amorphous InGaZnO4, Ga atom (bonded to 5 O; to 4 O without the defect; 3.83 Å from the defect) at an O vacancy (charge +2; the missing O was bonded to 2 Ga and 1 Zn; nearest metals Zn at 1.8 Å, Ga at 2.2 Å, Ga at 2.3 Å, Zn at 2.9 Å and Zn at 3.4 Å) by r²SCAN (remark: such values missed their lab check; a learned potential made the glass; the sign means little, as η is near 1) → gallium-71 quadrupolar coupling C_Q 16.7 MHz, asymmetry parameter η of the electric field gradient tensor 0.91